At the transition-state theory on r²SCAN+rVV10 level, the reaction HfCp(NMe2)3 → C11H22HfN3* + H* (by C-H scission; HfCp(NMe2)3 = (cyclopentadienyl)tris(dimethylamido)hafnium) at a full inhibitor layer of iodoethane (bound by EtI → C2H4* + I* + ½ H2; 2.7 per nm²), less one molecule per cell, on bare tungsten(110) (surface cell area 1.48 nm², p = 10 Pa) (remark: not checked against measurements; an unconfirmed saddle; assumes that the H is carried off; the inhibitors move aside, over an unknown barrier; the reference layer relaxed to a lower form; with estimated vibrations) shows a log10 of the net turnover frequency in s⁻¹ at 150 °C, neglecting competing reactions of 2.5, a log10 of the net turnover frequency in s⁻¹ at 250 °C, neglecting competing reactions of 0.7 and a log10 of the net turnover frequency in s⁻¹ at 350 °C, neglecting competing reactions of -0.6.
According to transition-state theory on rev-vdW-DF2//r²SCAN+rVV10, the reaction Ru(tmm)(CO)3 → Ru(tmm)(CO)2* + CO (Ru(tmm)(CO)3 = tricarbonyl(trimethylenemethane)ruthenium) at a full inhibitor layer of pivalic acid (bound by tBuCOOH + OH* → C5H9O2* + H2O; 0.7 per nm²) on methylated amorphous SiO2 (a model of SiOCH), with 2.8 Si-CH3 and 1.4 OH per nm² (1.45 nm² cell, gas at 10 Pa) (remark: not checked against measurements; a spectator ligand has slipped on or left its metal; from a constrained structure, not a true saddle; one patch of a glass that a learned potential made; the constraint may raise the top; the slab may have a lower form; the true top may be higher; with estimated vibrations) has a log10 of the net turnover frequency in s⁻¹ at 150 °C, neglecting competing reactions of -24.8, a log10 of the net turnover frequency in s⁻¹ at 250 °C, neglecting competing reactions of -20.1 and a log10 of the net turnover frequency in s⁻¹ at 350 °C, neglecting competing reactions of -17.0.
According to transition-state theory on optB88-vdW//r²SCAN+rVV10, the reaction Hf(NEtMe)4 → Hf(NEtMe)3* + NEtMe* (Hf(NEtMe)4 = tetrakis(ethylmethylamido)hafnium) at a full inhibitor layer of ethanol (bound by EtOH → C2H5O* + ½ H2; 4.7 per nm²), less one molecule per cell, on bare copper(111) (surface cell area 1.48 nm², p = 10 Pa) (remark: not checked against measurements; a product has no bond to the surface, and might desorb; from a constrained structure, not a true saddle; includes a rearrangement of the surface; the inhibitors move aside, over an unknown barrier; the product can fall back, so it assumes a further step that takes 1 s; with estimated vibrations) has a log10 of the net turnover frequency in s⁻¹ at 150 °C, neglecting competing reactions of 0.5, a log10 of the net turnover frequency in s⁻¹ at 250 °C, neglecting competing reactions of -2.8 and a log10 of the net turnover frequency in s⁻¹ at 350 °C, neglecting competing reactions of -4.9.
According to transition-state theory on optB88-vdW//r²SCAN+rVV10, the reaction MoO2Cl* + H2 → MoHO2* + HCl on a-HfO₂ (6.7 OH/nm²) bearing O-MoO₂Cl* from O-H* + MoO₂Cl₂ → O-MoO₂Cl* + HCl (surface cell area 1.19 nm², p = 10 Pa) (remark: not checked against measurements; no saddle was found; one patch of a glass that a learned potential made) has a log10 of the net turnover frequency in s⁻¹ at 150 °C, neglecting competing reactions of -12.5, a log10 of the net turnover frequency in s⁻¹ at 250 °C, neglecting competing reactions of -9.5, a log10 of the net turnover frequency in s⁻¹ at 350 °C, neglecting competing reactions of -7.4 and a log10 of the net turnover frequency in s⁻¹ at 450 °C, neglecting competing reactions of -5.9.
According to transition-state theory on rev-vdW-DF2//r²SCAN+rVV10, the reaction Mo(CO)6 → Mo(CO)5* + CO at a full inhibitor layer of ethanethiol (bound by EtSH + OH* → C2H5S* + H2O; 4.5 per nm²), less one molecule per cell, on a-Al₂O₃ with an OH site density of 7.2 sites/nm² (surface cell area 1.11 nm², p = 10 Pa) (remark: not checked against measurements; one patch of a glass that a learned potential made; the slab has a lower form; with estimated vibrations) has a log10 of the net turnover frequency in s⁻¹ at 150 °C, neglecting competing reactions of -9.6, a log10 of the net turnover frequency in s⁻¹ at 250 °C, neglecting competing reactions of -7.9 and a log10 of the net turnover frequency in s⁻¹ at 350 °C, neglecting competing reactions of -6.8.
According to transition-state theory on r²SCAN+rVV10, the reaction O-H* + Ru(acac)3 → O-Ru(acac)2* + Hacac (Ru(acac)3 = tris(acetylacetonato)ruthenium) on β-Si3N4(0001) with 6.0 OH and 6.0 NH per nm² (1.50 nm² cell, gas at 10 Pa) (remark: this method missed its lab check on sticking probabilities; a lower, reacted state exists; the saddle covers only part of the step; the slab has a lower form) has a log10 of the net turnover frequency in s⁻¹ at 150 °C, neglecting competing reactions of -5.6, a log10 of the net turnover frequency in s⁻¹ at 250 °C, neglecting competing reactions of -5.3, a log10 of the net turnover frequency in s⁻¹ at 350 °C, neglecting competing reactions of -5.1 and a log10 of the net turnover frequency in s⁻¹ at 450 °C, neglecting competing reactions of -4.9.
At the transition-state theory on rev-vdW-DF2//r²SCAN+rVV10 level, the reaction Ru(EtCp)2 → C14H17Ru* + H* (by C-H scission; Ru(EtCp)2 = bis(ethylcyclopentadienyl)ruthenium) at a full inhibitor layer of benzenethiol (bound by PhSH → C6H5* + S* + ½ H2; 1.9 per nm²), less one molecule per cell, on bare Ru(0001) (1.57 nm² cell, gas at 10 Pa) (remark: not checked against measurements; an unconfirmed saddle; assumes that the H is carried off; no path to this product was searched; the inhibitors move aside, over an unknown barrier; with estimated vibrations) shows a log10 of the net turnover frequency in s⁻¹ at 150 °C, neglecting competing reactions of -0.6, a log10 of the net turnover frequency in s⁻¹ at 250 °C, neglecting competing reactions of 1.9 and a log10 of the net turnover frequency in s⁻¹ at 350 °C, neglecting competing reactions of 2.1.
According to transition-state theory on rev-vdW-DF2//r²SCAN+rVV10, the reaction [C4H9S]* + Ru(tmm)(CO)3 → [C4H9S]Ru(tmm)(CO)2* + CO (Ru(tmm)(CO)3 = tricarbonyl(trimethylenemethane)ruthenium) at a full inhibitor layer of butanethiol (bound by BuSH + OH* → C4H9S* + H2O; 3.8 per nm²) on model ruthenium native oxide, disordered RuO₂ on Ru(0001), OH density 3.8 per nm² (surface cell area 1.57 nm², p = 10 Pa) (remark: not checked against measurements; its electronic state is in doubt; one patch of a glass that a learned potential made; with estimated vibrations) has a log10 of the net turnover frequency in s⁻¹ at 150 °C, neglecting competing reactions of -18.5, a log10 of the net turnover frequency in s⁻¹ at 250 °C, neglecting competing reactions of -15.2 and a log10 of the net turnover frequency in s⁻¹ at 350 °C, neglecting competing reactions of -12.9.
According to transition-state theory on rev-vdW-DF2//r²SCAN+rVV10, the reaction Ru(C6H6)(chd) → Ru(chd)* + C6H6* (Ru(C6H6)(chd) = (benzene)(1,3-cyclohexadiene)ruthenium) at a full inhibitor layer of bis(dimethylamino)dimethylsilane (bound by SiMe2(NMe2)2 → SiC4H12N* + C2H6N*; 1.1 per nm²) on clean TiN(100) (surface cell area 1.78 nm², p = 10 Pa) (remark: not checked against measurements; a by-product's leaving isn't counted; an unconfirmed saddle; its electronic state is in doubt; the product can fall back, so it assumes a further step that takes 1 s; with estimated vibrations) has a log10 of the net turnover frequency in s⁻¹ at 150 °C, neglecting competing reactions of -16.2, a log10 of the net turnover frequency in s⁻¹ at 250 °C, neglecting competing reactions of -13.3 and a log10 of the net turnover frequency in s⁻¹ at 350 °C, neglecting competing reactions of -12.2.
According to transition-state theory on r²SCAN+rVV10, the reaction O-[C4H13NSi]* + MoO2Cl2 → O-MoOCl2(O[C4H13NSi])* at a full inhibitor layer of bis(dimethylamino)dimethylsilane (bound by SiMe2(NMe2)2 + 2 H* → SiC4H13N* + C2H7N; 2.0 per nm²), less one molecule per cell, on a-WO₃ surface (4.1 OH nm⁻²) representing the native oxide of tungsten (surface cell area 1.46 nm², p = 10 Pa) (remark: not checked against measurements; one patch of a glass that a learned potential made; the product can fall back, so it assumes a further step that takes 1 s; with estimated vibrations) has a log10 of the net turnover frequency in s⁻¹ at 250 °C, neglecting competing reactions of -11.3, a log10 of the net turnover frequency in s⁻¹ at 400 °C, neglecting competing reactions of -11.7 and a log10 of the net turnover frequency in s⁻¹ at 550 °C, neglecting competing reactions of -12.1.
At the transition-state theory on HSE06-D3(BJ)//r²SCAN+rVV10 level, the reaction AcOH → C2H3O2* + H* (AcOH = acetic acid) on AlN(0001) with 3/4 ML NH₂ and 1/4 ML NH₃ on the top-layer Al atoms (surface cell area 1.00 nm², p = 10 Pa) (remark: r2SCAN+rVV10 missed its lab check on sticking probabilities; the polar slab has an unscreened field; the product can fall back, so it assumes a further step that takes 1 s) shows a log10 of the net turnover frequency in s⁻¹ at 150 °C, neglecting competing reactions of -4.0, a log10 of the net turnover frequency in s⁻¹ at 250 °C, neglecting competing reactions of -5.8, a log10 of the net turnover frequency in s⁻¹ at 350 °C, neglecting competing reactions of -6.9 and a log10 of the net turnover frequency in s⁻¹ at 450 °C, neglecting competing reactions of -7.7.
According to transition-state theory on HSE06-D3(BJ)//r²SCAN+rVV10, the reaction O-H* + MoOF4 → O-MoF4(OH)* on amorphous MoO₃ with 4.1 OH/nm² (model of the native oxide on Mo) (surface cell area 1.46 nm², p = 10 Pa) (remark: r2SCAN+rVV10 missed its lab check on sticking probabilities; an upper limit; from a constrained structure, not a true saddle; one patch of a glass that a learned potential made; the product can fall back, so it assumes a further step that takes 1 s; with estimated vibrations) has a log10 of the net turnover frequency in s⁻¹ at 150 °C, neglecting competing reactions of -12.9, a log10 of the net turnover frequency in s⁻¹ at 250 °C, neglecting competing reactions of -13.0, a log10 of the net turnover frequency in s⁻¹ at 350 °C, neglecting competing reactions of -13.0 and a log10 of the net turnover frequency in s⁻¹ at 450 °C, neglecting competing reactions of -13.0.